DFT results

| Compound | Symmetry | Theory | Formation energy [eV per atom] |
|---|---|---|---|
| barium aluminum selenide (Ba3Al2Se6) | I4/mmm, No. 139 | r2SCAN meta-GGA | -1.72 |
| MnCo3Ga2 intermetallic | P-3m1, No. 164 | GGA-PBEsol | -0.28 |